According to r2SCAN+rVV10, C16H10O10Zn2 in P-1 has an average electron effective mass of 8.50 mₑ.

At the r2SCAN+rVV10 level, C17H16HgO2S2 in #4 shows a convex hull distance ΔE_hull of 212 meV atom⁻¹, an E_coh per atom of 4.84 eV atom⁻¹, a mass per unit volume of 2.23 g cm⁻³ and a spin-orbit-corrected formation energy per atom of -0.072 eV atom⁻¹.